When the Va_Ga× defect (site 3 of 3) in AlGaAs₂ (Pm, monoclinic) (48-atom simulation cell) is calculated with r2SCAN meta-GGA, the calculated maximum gap around the Fermi energy is 1.523 eV and the calculated electronic gap between occupied and empty levels is 0.000 eV.
When Se substituting for As (site 4 of 4) in GaAl4PAs4 (Cm) (1 in 16) is calculated with HSE06 hybrid DFT, the calculated maximum gap around the Fermi energy is 1.941 eV and the calculated electronic gap between occupied and empty levels is 0.000 eV.
We ran HSE06 hybrid DFT on MgRbH₂F (P4/mmm, tetragonal) and found that its calculated maximum gap around the Fermi energy is 3.815 eV and its calculated electronic gap between occupied and empty levels is 3.815 eV.
We ran PET-MAD-S 1.6 (machine-learned potential) on Ti₃Nb₂ZrGe₂Si (Amm2, orthorhombic) and found that its cell volume per atom is 17 Å^3/atom.
We ran r2SCAN meta-GGA on Hf3NbCN2 (I4mm) and found that its electronic density of states near the Fermi level (within about 0.2 eV) is 0.360 states/eV per atom.
When Co substituting for Cu in La3Cu (Pnma) (25% Co) is calculated with r2SCAN+SOC, the electronic density of states near the Fermi level (within about 0.4 eV) is 1.145 states/eV per atom.
We ran DFT (PBEsol) on the (100) surface of niobium dioxide (P1̄, triclinic) (d_slab = 8.3 Å) and found that its calculated energy band gap is 0.0 eV. As measured, bulk NbO2 (I41/a) has a band gap of 0.88 eV.
We ran r2SCAN meta-GGA on UCs₂I₆ (Fm3̄m, cubic) (remark: doubtful) and found that its calculated energy band gap is 0.0 eV.
When a neutral V-on-Ag antisite in SrAgVTe3 (P21/m) (24-atom cell, from the pure elements) is calculated with HSE06 hybrid DFT (remark: doubtful: it includes the strain energy of another functional's geometry), the ΔEf is -1.2 eV.
We ran DFT (PBEsol) on the (001) surface of IrCuS₂ (C2/m, monoclinic) (d_slab = 12.2 Å) and found that its electron affinity χ is 4.7 eV.
When NiRu₃Mo₂ (P6̄m2, hexagonal) is calculated with DFT (PBEsol), the electronic density of states near the Fermi level (within about 0.2 eV) is 1.153 states/eV per atom, the spin polarization near EF is -5.73 %, the VRH shear modulus G is 118.1 GPa, the E_Hill is 311.3 GPa, the elastic modulus C11 is 439.2 GPa and the elastic modulus C12 is 220.9 GPa.
When Zn₃Mg₄ (P6/mmm, hexagonal) is calculated with HSE06 hybrid DFT, the electronic density of states near the Fermi level (within about 0.4 eV) is 0.284 states/eV per atom.
We ran DFT (PBEsol) on the (110) surface of MnCo4Ga5 (P4/mmm) (7.9 Å film) and found that its electronic density of states near the Fermi level (within about 0.2 eV) is 0.810 states/eV per atom, its spin polarization near EF is -3.51 % and its maximum site-projected spin moment is 3.114 μ_B.
When the (001) surface of NiNbAs (Pnma, orthorhombic) (d_slab = 7.2 Å) is calculated with r2SCAN+rVV10, the vacuum work function is 4.0 eV.
We ran HSE06 hybrid DFT on the Te_As defect (next to 3 Ga and 1 In) in Ga₂InPAs₂ (Cm, monoclinic) (on 1 of 12 sublattice sites) and found that its calculated maximum gap around the Fermi energy is 1.034 eV and its calculated electronic gap between occupied and empty levels is 0.000 eV.
We ran HSE06 hybrid DFT on the Cd_In defect in BiIn₂Ti₅ (I4/mmm, tetragonal) (on 1 of 8 sublattice sites) and found that its electronic density of states near the Fermi level (within about 0.4 eV) is 0.621 states/eV per atom.
We ran r2SCAN meta-GGA on the O_S defect in Sc₂SbS (R3̄m, rhombohedral) (on 1 of 7 sublattice sites) and found that its electronic density of states near the Fermi level (within about 0.4 eV) is 0.434 states/eV per atom.
We ran r2SCAN+D4 on Rb2CdZn2O4 (C2/m) (remark: doubtful) and found that its hole effective mass (harmonic mean over directions) is 1.699 m0.
We ran HSE06 hybrid DFT on the (110) surface of GaLa₃O (P4/mmm, tetragonal) (d_slab = 5.3 Å) and found that its calculated energy band gap is 0.0 eV.
We ran DFT (PBEsol) on SnZn₄Au₃Sr₂ (P4̄m2, tetragonal) and found that its electronic density of states near the Fermi level (within about 0.4 eV) is 0.431 states/eV per atom.
We ran HSE06 hybrid DFT on S substituting for As (site 1 of 2) in Ga3NPAs (P3m1) (1 in 8) (remark: doubtful) and found that its total spin moment ms of the cell is 0.000 μ_B and its maximum site-projected spin moment is 0.000 μ_B.
When the Yᵢ× defect in Nb₂YBa₃O₉ (P3̄m1, trigonal) (30-atom simulation cell) is calculated with r2SCAN meta-GGA, the electronic density of states near the Fermi level (within about 0.4 eV) is 0.291 states/eV per atom.
When the Va_Au× defect in Ga₂ZnAuSr (I4̄m2, tetragonal) (25-atom simulation cell) is calculated with r2SCAN+SOC, the electronic density of states near the Fermi level (within about 0.4 eV) is 0.422 states/eV per atom.
When the (010) surface of PtNa₂S₂ (Immm, orthorhombic) (d_slab = 16.5 Å) is calculated with HISS+SOC, the E_vac − E_VBM is 5.8 eV.